Calculated properties

| Compound | Space group | Case | Method | Remark | Principal ¹¹⁵In hyperfine coupling constant of smallest magnitude [MHz] | A(¹¹⁵In) principal value (second largest in magnitude) [MHz] | Principal ¹¹⁵In hyperfine coupling constant of largest magnitude [MHz] |
|---|---|---|---|---|---|---|---|
| c-In₂O₃ | - | cobalt at the indium position (Co_In), charge 0, spin 2, on the In site with 6 O at a mean 2.18 Å, about S6 symmetry, nucleus: In with 6 O at 2.13 to 2.23 Å, 3.31 Å from the atom with the most spin, mean of 6 alike | HSE06 | the isotropic part lacks core polarization | -0.59 | -2.20 | -2.49 |
| GaInO₄Zn | P2/m | complex formed by nitrogen at the oxygen position and nitrogen at the oxygen position (N_O–N_O), Ga and Zn ordered in rows, charge +3, spin 1/2, on the O site with 2 Ga and 2 Zn at a mean 1.99 Å and the O site with 1 Ga and 3 In at a mean 2.15 Å, about Cs symmetry, nucleus: In with 5 O at 2.09 to 2.19 Å, 2.96 Å from the atom with the most spin, mean of 2 alike | HSE06 | the isotropic part lacks core polarization | 4.18 | 4.79 | 11.0 |